DFT results

In2Se3 [Cc], N on Se's site, site 4a at 0.14 0.27 0.9, in the growth that favours it most
functional: r2SCAN+rVV10 with HSE06 band edges
remark: further charges may be stable
defect formation energy E^f for a mid-gap Fermi level: 2.76 eV